First-principles data

rev-vdW-DF2 gives a bilayer of α-In2Se3 (fourfold side up) on α-In2Se3 (fourfold side down) in AbBcA AbCcA stacking (stacking order: bottom → top, anions: uppercase) (remark: not checked against measurements; sensitive to the choice of valence shells) an energy relative to AbBcA BcAaB stacking of 118.64 meV per unit cell and a vertical separation between the closest atomic planes of neighboring layers of 3.776 Å.

r2SCAN+rVV10 predicts that a bilayer of α-In2Se3-type Ga2Se3 (fourfold side up) on α-In2Se3-type Ga2Se3 (fourfold side down) in AbBcA CaBbC stacking (sites lettered from the bottom, anions in capitals) (remark: not checked against measurements) has an energy relative to AbBcA BcAaB stacking of 7.90 meV per unit cell, a vertical separation between the closest atomic planes of neighboring layers of 3.280 Å and a rigid-layer breathing mode frequency of 22.3 cm-1.

r2SCAN+rVV10 predicts that a bilayer of α-In2Se3-type Ga2S3 (fourfold side up) on α-In2Se3-type Ga2S3 (fourfold side down) with its upper layer shifted 5/12 of the cell's long diagonal from AbBcA AbCcA stacking (sites lettered from the bottom, anions in capitals, AbBcA BcAaB is at 1/3) (remark: not checked against measurements) has an energy relative to AbBcA BcAaB stacking of 8.44 meV per unit cell and a vertical separation between the closest atomic planes of neighboring layers of 3.193 Å.